DFT results

r²SCAN run on (O2)Zn2F5 (space group Cmmm) finished: volume = 11.4 Å³/atom
r²SCAN run on triclinic AlAg2SbS4 (space group P1) finished: elastic constant (C24) = 10.0 GPa, elastic constant (C25) = -4.8 GPa, elastic constant (C26) = -11.9 GPa, elastic constant (C34) = 5.6 GPa, elastic constant (C35) = -6.1 GPa, elastic constant (C36) = -5.1 GPa